Calculated properties

* silicon monotelluride (space group P63mc): vdW-DF energy relative to the Cmc21 phase 357.3 meV/atom
* silicon monoselenide (space group F-43m): RPA@r2SCAN energy relative to the Cmc21 phase 911.0 meV/atom